At the PBEsol+DMFT level, the (100) facet of ScMnRuSi₂ (I4̄m2) (thickness t = 3.9 Å) shows a largest persistent d-electron local moment in the paramagnet of 3.668 μB and an instantaneous d-shell moment (maximum over sites) of 3.786 μB.

At the r2SCAN level, the Co_{Ag} defect (site 1 of 2) in BeAg₂SiSe₄ (I4̄) (substitution level 1/10) shows an a-axis lattice constant of 5.859 Å, a unit-cell edge length c of 10.28 Å, a mean dopant-site bond length (CN = 4) of 2.440 Å and a relative change in mean atomic volume of -1.294 %.